According to DFT-r2SCAN, AuRbF₆ (space group R3̄) has an elastic tensor component C11 of 36.2 GPa, an elastic tensor component C12 of 11.5 GPa, an elastic tensor component C13 of 6.7 GPa, an elastic tensor component C33 of 41.7 GPa, an elastic tensor component C44 of 5.2 GPa and an elastic tensor component C14 of 0.7 GPa.

At the DFT-r2SCAN level, Y6Ge3S14 (space group P3) shows an elastic tensor component C15 of -0.1 GPa.

At the DFT-r2SCAN level, Bi₂Pd₉Hf (space group P4/mmm) shows an elastic tensor component C11 of 202 GPa, an elastic tensor component C12 of 129 GPa, an elastic tensor component C13 of 128 GPa, an elastic tensor component C33 of 183 GPa, an elastic tensor component C44 of 42.7 GPa and an elastic tensor component C66 of 61.6 GPa.

At the r2SCAN+rVV10 level, K2SnBr6 (space group P21/c) shows an elastic tensor component C46 of 1.6 GPa.

According to DFT-r2SCAN, TiScCuS₄ (space group Imma) has an elastic tensor component C44 of 45.7 GPa, an elastic tensor component C55 of 49.0 GPa and an elastic tensor component C66 of 30.3 GPa.

At the r2SCAN+rVV10 level, FeCH₃PO₃·H₂O (space group P2₁) shows an elastic tensor component C46 of 0.8 GPa.

At the DFT-r2SCAN level, PdF₄ (space group Fdd2) shows an elastic tensor component C44 of 23.6 GPa, an elastic tensor component C55 of 19.2 GPa and an elastic tensor component C66 of 41.7 GPa.

At the DFT-r2SCAN level, LaYRu2Si4 (space group Pm) shows an elastic tensor component C11 of 247 GPa, an elastic tensor component C12 of 104 GPa, an elastic tensor component C13 of 73.2 GPa, an elastic tensor component C22 of 180 GPa, an elastic tensor component C23 of 87.2 GPa and an elastic tensor component C33 of 242 GPa.